Computed values

With HISS, we obtain for O interstitial near the amorphous La2O3/amorphous SiO2 interface (5.3 Å into amorphous La2O3 from interface 1, bonded to 3 La + 1 O at charge +2 and to 4 La at charge -2, EF at the VBM of amorphous La2O3, vs O2 molecules) (remark: one site in one model; includes a wider rearrangement of the stack; not checked against measurements) a formation energy (charge -1) of 2.30 eV. With rev-vdW-DF2, we obtain for CH2 on F-precovered Rh(111) (11.9 F/nm²) (A = 1.01 nm²) (remark: this method missed its lab check on clean surfaces) a formation energy (against CH4(g) and H2(g)) of 1.04 eV and a change in adsorption energy from the clean surface (positive if weaker) of 0.38 eV. With rev-vdW-DF2, we obtain for a SiH3SiH2SiH2 adsorbate on Si-terminated NbSi2(10-12) bearing 16.9 Nb atoms nm⁻² (A = 1.53 nm²) (remark: this method missed its lab check on clean surfaces; the surface itself rearranges; the layer rearranges into a lower form than its reference; an adsorbed state may be short-lived; the layer is metastable) a formation energy (against SiH4(g) and H2(g)) of -3.99 eV. Calculations on atomic O on Cp-precovered Ir(111) (1.2 Cp/nm²) (A = 1.61 nm²) with r2SCAN+rVV10//rev-vdW-DF2 (remark: the same calculation in rev-vdW-DF2 missed its lab check on clean surfaces) yield a formation energy (against H2O(g) and H2(g)) of 0.46 eV. With RPBE//rev-vdW-DF2, we obtain for CH2CC adsorbed on the Hf/N termination of HfN(100) (remark: the same calculation in rev-vdW-DF2 missed its lab check) a formation energy (against CH4(g) and H2(g)) of 4.52 eV. Calculations on SiH adsorbed on Si-terminated Mo3Si(110) precovered with 17.7 F per nm² (1.35 nm² cell) with r2SCAN+rVV10//rev-vdW-DF2 (remark: the same calculation in rev-vdW-DF2 missed its lab check on clean surfaces; the surface itself rearranges; the layer rearranges into a higher form than its reference, and a lower one may exist; an adsorbed state may be short-lived) yield a formation energy (against SiH4(g) and H2(g)) of 2.25 eV and a change in adsorption energy from the clean surface (positive if weaker) of 2.95 eV. Calculations on F_O in a-In2O3 (O site with original O–In bond lengths of 2.10, 2.18, 2.21 and 2.22 Å, EF at the CBM, referenced to ½F2 and ½O2) with DD-PBE0 (remark: a learned potential made the glass; not checked against measurements; one site in one model) yield a formation energy (charge +1) of -1.32 eV. With DD-PBE0, we obtain for interstitial H in amorphous Sn-Zn oxide (Sn:Zn = 1:1) (mean over sites, Fermi level at the conduction band minimum, against ½H2) (remark: a learned potential made the glass; not checked against measurements) a formation energy (charge +1) of -0.56 eV and a formation energy (charge -1, counting only the hydride at -1) of 0.87 eV.